Al2Ir2Eu (space group P4/nmm), element: Eu by r2SCAN meta-GGA -> range of the isomer shifts of ¹⁵¹Eu's sites 0.00 mm/s, quadrupole coupling of ¹⁵¹Eu 1.00 mm/s